Computed values

At the GGA-PBEsol level, the neutral point defect S<sub>Sb</sub> (site 2 of 2) in a sheet of antimony trisulfide (30-atom simulation cell, S-rich chemical potentials) (remark: doubtful) shows a defect formation energy of 1.50 eV.
According to HSE12s, the (001) surface of MgSi2O5 (Cmcm) (4.8 Å film) has a computed direct band gap of 5.093 eV.
At the GGA-PBEsol level, In<sub>3</sub>Al<sub>2</sub>PSb<sub>4</sub> (R3m) (remark: without LO-TO splitting) shows a maximum zone-center phonon frequency (no LO-TO splitting) of 409 cm-1.
According to PET-OMat-S (machine-learned potential), the (110) surface of MnAu2Ga (Fm-3m) (6.7 Å film) has a specific surface energy of 0.74 J/m^2.